First-principles data

1. Ti3TaC2Ge2 in Pmm2, +0.8% axial strain in the [001] direction: PBEsol strain energy 0.620 meV/atom, longitudinal stress in uniaxial tension (+) or compression (−) 1.920 GPa
2. Sc6Ru4FeCo in P4/mmm, +3% uniaxial strain along [100]: PBEsol (remark: doubtful) strain energy 7.556 meV/atom
3. Al3N2As in Cmc21, (001) biaxial strain, ε = +1.5%: PET-OMAD-S (machine-learned potential) strain energy 5.577 meV/atom, mean biaxial stress (tension positive) 4.334 GPa
4. CsRb4CuSb2 (cesium rubidium copper antimonide) in R-3m, [0001]–[1-100] shear strain: +1.5%: vdW-DF-cx strain energy 0.042 meV/atom, shear stress component 0.028 GPa